With vdW-DF-cx, we obtain for MgCl2 (Pnma, orthorhombic) a mass per unit volume of 2.39 g/cm^3 and an E_compound − E_competing phases of 12 meV per atom. Experimentally, MgCl2 (R-3m) has a density of 2.325 g/cm³ (298 K). Calculations on CrV2N3 (P-62m, hexagonal) with DFT-PBE yield a mass per unit volume of 6.45 g/cm^3, an E_compound − E_competing phases of 3 meV per atom, an atomisation energy per atom of 6.07 eV/atom and a density of states at the Fermi energy of 0.55 per eV per atom. Calculations on zero-dimensional perovskite Cs4SnBr6 with r²SCAN+rVV10 yield a mass per unit volume of 4.11 g/cm^3, an E_compound − E_competing phases of -2 meV per atom and an atomisation energy per atom of 3.15 eV/atom. With r²SCAN+U, we obtain for CsKV2Cl6 (P-6m2) a mass per unit volume of 3.02 g/cm^3 and an E_compound − E_competing phases of 6 meV per atom. With r²SCAN+U, we obtain for Ba2NiF6 (I4/mmm, tetragonal) a mass per unit volume of 5.54 g/cm^3. Calculations on HfMo2Te2O12 (P-42_1c, tetragonal) with DFT-r2SCAN yield a mass per unit volume of 5.69 g/cm^3, an E_compound − E_competing phases of 58 meV per atom and an atomisation energy per atom of 5.28 eV/atom. With DFT-r2SCAN, we obtain for CsPb2 (P6_3/mmc, hexagonal) a mass per unit volume of 6.69 g/cm^3, an atomisation energy per atom of 2.34 eV/atom and a density of states at the Fermi energy of 0.49 per eV per atom. Calculations on SrRhH7 (C2, monoclinic) with DFT-r2SCAN yield a mass per unit volume of 3.79 g/cm^3 and an atomisation energy per atom of 2.96 eV/atom.